First-principles data

the reaction Ni(CH2CHCH2)2(g) + 2 Si2H6(g) → NiSi2(s) + 2 SiH3CH2CHCH2(g) + 3 H2(g) was studied in RPBE//rev-vdW-DF2 (remark: this method missed its lab check, putting depositions too far uphill), where its electronic reaction energy equals -2.21 eV, its reaction free energy with each gas at 1 bar (200 °C) equals -3.29 eV, its reaction free energy with each gas at 1 bar (300 °C) equals -3.51 eV and its reaction free energy with each gas at 1 bar (400 °C) equals -3.72 eV.
Within r2SCAN on HSE06 geometries, a Cd_Al center in α-Al2O3 [R-3c] (charge 0, spin 1/2, about C1 symmetry, nucleus: O with 3 Al at 1.83 to 1.95 Å and 1 Cd at 2.23 Å, 2.67 Å from the atom with the most spin) (remark: in a test radical the isotropic part was over 25% off the all-electron value) is found to have an isotropic ¹⁷O hyperfine coupling a of -8.82 MHz and an axial ¹⁷O hyperfine coupling b (A∥ = a + 2b) of -11.3 MHz.
CH3CH2CH2* dissociation to CH3CHCH2* + H* at the (100) surface of iridium was studied in RPBE//rev-vdW-DF2, where its activation barrier from the adsorbed reactant equals 0.37 eV.
A Li_i center in C [Fd-3m] (uncharged, spin moment 1 μB per defect, 1e20 defects per cm³) was studied in PBEsol (partly with r2SCAN force constants) + T-matrix and Boltzmann transport (remark: the same calculation in r2SCAN missed its lab check; leaves out scattering by the defect's spin or reorientation; from a small supercell, whose images affect the defect strongly), where its lattice thermal conductivity at 300 K (free paths limited by boundaries to 20 nm) equals 65.9 W/(m K), its lattice thermal conductivity at 300 K (free paths limited by boundaries to 100 nm) equals 188 W/(m K) and its lattice thermal conductivity at 300 K (free paths limited by boundaries to 1000 nm) equals 443 W/(m K).
Within r²SCAN, a free-standing 1.19 nm thick (101) film of MoSi2 [I4/mmm] (12 atomic layers, both faces Si-terminated and cut 0.99 Å above the next Mo layer, with 7.4 F atoms/nm² adsorbed in an ordered layer on the top face, 300 K, current along [010]) (remark: not checked against measurements) is found to have a ballistic conductance per width (Fermi level shifted by -0.2 eV) of 5.56 G₀/nm, a ballistic conductance per width (Fermi level shifted by -0.1 eV) of 4.79 G₀/nm, a ballistic conductance per width (Fermi level shifted by +0.1 eV) of 3.81 G₀/nm and a ballistic conductance per width (Fermi level shifted by +0.2 eV) of 3.18 G₀/nm.
Within PBEsol ΔSCF on r2SCAN+rVV10 geometries, a Pt atom (bonded to 4 C, and to N of the surface) of intact adsorbed Pt(MeCp)Me3 on bare GaN (10-10) substrate (surface coverage 1.01 nm⁻²) (remark: not checked against measurements; partly dissociated, with a bond stretched by over 18%; at best metastable, as a reacted form is lower; less sure for a transition metal in a compound) is found to have a core-level Pt 4f7/2 binding-energy shift (relative to Pt bonded to 8 C in gaseous Pt(MeCp)Me3) of -0.41 eV.
Within ωB97M-V//ωB97X-D3(BJ), the gas-phase dissociation Co(CO)2(NO)(py)⁺ → Co(CO)(NO)(py)⁺ + CO (py: pyridine) (remark: not checked against measurements; far from the other functionals; spin-contaminated) is found to have a dissociation energy at 0 K of 0.84 eV.
Within GGA-PBEsol, the band of the symmetric N-H stretch of hydrogen-bonded NH2 bonded to Si (one mode per cell) at the reacting site after the step N-H* + Hf(NMe2)4 → N-Hf(NMe2)3* + HNMe2 on amorphous Si3N4 with 4.3 NH2 and 4.3 NH per nm² (1.2 nm² cell) (remark: one small patch, and a learned potential made the glass; the product may have lower forms) is found to have a mean length of the stretching bonds of 1.019 Å.